rhombohedral NiGeO$_{3}$ (R$\bar{3}$); r²SCAN; volume per atom: 9.6 Å3/atom
orthorhombic Al$_{8}$Ir$_{2}$V(010) surface (Immm); r²SCAN; vacuum work function: 3.57 eV
rhombohedral Al$_{3}$GaO$_{6}$ (R$\bar{3}$); r²SCAN; magnetic moment: 0.00 Bohr magnetons per atom
antiperovskite InTi$_{3}$N(100) surface; r2SCAN+rVV10; surface energy: 2.00 J m-2
hexagonal Sm$_{10}$Sb$_{3}$Te$_{3}$ (P$\bar{6}$2m); r2SCAN+rVV10 (remark: 4f moments left out); magnetic moment: 0.00 Bohr magnetons per atom
tetragonal Dy$_{4}$GeSe$_{3}$ (I4/mmm); r²SCAN (remark: 4f moments left out); magnetic moment: 0.00 Bohr magnetons per atom
tetragonal Sc$_{20}$Si$_{4}$NS$_{16}$ (P$\bar{4}$), spin-paired calculation; r²SCAN; formation energy from the elements: -1.82 eV atom⁻¹
TeSO4 (Cc); r2SCAN+rVV10; volume per atom: 14.4 Å3/atom
orthorhombic Al$_{5}$Cu$_{7}$Zr (Imm2); r²SCAN; magnetic moment: 0.00 Bohr magnetons per atom
rhombohedral NbHfC$_{2}$(10$\bar{1}$4) surface (R$\bar{3}$m), sites: 1; RPA, on RPBE's structures; ΔE_S* (RPA): -1.13 eV
BiTaO4 (P-1), interstitial Cu; the study of a defect (r2SCAN, against HSE06's band edges); E$_{f}$(defect) at E$_{F}$ = (E$_{V}$ + E$_{C}$)/2 for the most favorable chemical potentials: 1.50 eV; interstitial formation energy at mid-gap (elemental reference): 1.50 eV
tetragonal AlIn$_{3}$Sc$_{4}$ (P4/mmm); r²SCAN (remark: the magnetic order is undecided); largest local moment: 0.41 μB; spontaneous magnetization: 0.00 T; unsigned degree of spin polarisation at E$_{F}$: 0.00 %
rock-salt scandium monoxide(100) surface; r2SCAN+rVV10; surface energy: 1.31 J m-2
zinc-blende aluminum phosphide (F$\bar{4}$3m), Ni atom occupying an Al lattice site (Ni$_{\mathrm{Al}}$); r2SCAN, against HSE06's band edges; donor level below the CBM: 2.16 eV; acceptor energy level E$_{A}$ measured from the top of the valence band: 1.17 eV; deepest defect level measured from the nearest band edge: 1.12 eV; defect PL peak position: 0.97 eV; classical carrier capture barrier ΔE$_{b}$: 1.20 eV
triclinic Mo$_{2}$GaLiO$_{8}$ (P$\bar{1}$); r²SCAN; calculated energy gap: 3.95 eV
Ca2Ga3 (Immm), (112) surface; r²SCAN; surface energy: 0.70 J m-2